Computed values

WC gives a (100) slab of zirconium tungsten germanide Zr2WGe2 (P4/mbm) (6.8 Å thick film) a theoretical bandgap energy of 0.00 eV.
PBEsol predicts that a (110) slab of Sc-Ag-Ga compound Sc2AgGa (P4/mmm) (7.0 Å thick film) has a surface energy per unit area of 1.34 J m-2.
r2SCAN+SOC predicts that a (10-10) slab of strontium magnesium selenide SrMgSe2 (R-3m) (9.5 Å thick film) (remark: doubtful: the cells may differ in a second way, such as a distortion that only some of them made, so their differences needn't come from the stated change) has a CBM depth below vacuum of 3.15 eV.
PBEsol gives HfSi2TaWZr (Pmn21) a DOS near E_F (about ±0.4 eV) of 0.290 states/eV per atom and a mixing energy relative to Hf2TaWSi2 and Zr2TaWSi2 in the Pmn21 structure of -0.134 meV atom⁻¹.
PET-OMat-S (machine-learned potential) predicts that the point defect Ga_Ge (site 6 of 6) in CGe11 (C2) (1 in every 22 substituted) has an energy of substitution of -0.23 eV.
r²SCAN gives the point defect Si_Ga (site 3 of 3) in Y-Cu-Ga compound YCu6Ga6 (C2/m) (1 in every 12 substituted) an energy of substitution of 0.34 eV.
PBEsol gives CSiSn14 (I-42m) an E_form of 0.22 eV atom⁻¹.
HSE06 predicts that the point defect Si_Nb^× in niobium nickel silicide NbNiSi2 (P4/nmm) (32 atoms per supercell, pure elements as reference) (remark: doubtful: it includes the strain energy of another functional's geometry) has an energy of formation of 4.90 eV.
HSE06 gives a neutral S vacancy (3-fold site) in AuSbS2 (P-1) (32-atom cell, from the pure elements) (remark: doubtful: it includes the strain energy of another functional's geometry) an energy of formation of 1.61 eV.
HSE06 predicts that a (10-10) slab of Ba-Cu-Al compound BaCu2Al (P63/mmc) (11.1 Å thick film) has an electron work function of 2.64 eV.
AM05 gives a (11-20) slab of Mg-Sc-Au-In compound MgSc2Au4In (R-3m) (4.7 Å thick film) an electron work function of 3.86 eV.
r²SCAN gives the Ta-Ir-Ru-Al compound Ta4IrRuAl6 (P-3m1) an E_form of -0.58 eV atom⁻¹.
r²SCAN gives the Mn-Fe-Pt-Ni compound Mn3FePt4Ni5 (Cm) (remark: not the ground state) an E_form of -0.31 eV atom⁻¹.
LDA gives a neutral Rh interstitial in Sr3Rh2Cu (R-3c) (24-atom cell, from the pure elements) (remark: doubtful: it includes the strain energy of another functional's geometry) an energy of formation of 0.82 eV.
HSE06 gives CdSeTeZn (I212121) an a-axis lattice constant of 6.110 angstrom, a lattice parameter b of 6.111 angstrom and a lattice parameter c of 24.74 angstrom.
PBEsol predicts that a slab cut parallel to the (101) plane of V-Sn compound V8Sn (thickness ≈ 12 Å, indexed as {310} in the underlying cubic cell, Ge substituted for the outermost Sn) has an electron work function of 3.71 eV.